1. Ta2SnO6 in C2/m, no. 12, (110) facet, 14.1 Å thick film: r2SCAN electron affinity 2.78 eV
2. RbCaSb in P4/nmm, (100) surface, 13.3 Å film: HSE06 theoretical smallest direct gap 1.609 eV
3. LiFeW2O8 in C2/c, no. 15, substitutional Ti on the Fe site, 1 out of 4: DD-PBE0 (remark: not the ground state) theoretical gap between filled and empty levels 0.000 eV, net spin moment of the cell 14 μB, largest spin moment on one atom 3.954 μB
4. δ′-niobium nitride: rev-vdW-DF2 density of states within about 0.4 eV of the Fermi level 0.216 states/eV per atom
5. PbSn4Se5 in C2/m, no. 12, (100) facet, 6.1 Å thick film: r2SCAN (remark: doubtful: the cells may differ in a second way, such as a distortion that only some of them made, so their differences needn't come from the stated change) ionization energy 4.94 eV
6. Zn3STe2 in Imm2, no. 44, (100) facet, 12.4 Å thick film: HISS (remark: doubtful: it includes the strain energy of another functional's geometry) surface energy 0.31 J/m²
7. ordered MgSn0.5Ge0.5N2 in Pc, no. 7, neutral Ge monovacancy, 32-atom supercell, referenced to the pure elements: SevenNet-l3i5+D3(BJ) (machine-learned potential) formation energy 9.84 eV
8. Sn3PtS4Se4 in P1, no. 1: HSEsol theoretical widest gap near the Fermi level 1.217 eV, theoretical gap between filled and empty levels 1.217 eV